Within r2SCAN meta-GGA, F at O's lattice site in an m-HfO2(010) stack between TiN(001) electrodes, excess O 3.7 nm⁻² (2.0 Å from the electrode's outer plane at interface 1, at a site bonded to 2 Hf + 1 Ti, 9.4×10¹³ per cm²) (remark: one site in one model; not checked against measurements) is found to have a formation energy at the electrode's Fermi level (against F2 molecules and O2 molecules) of -0.25 eV.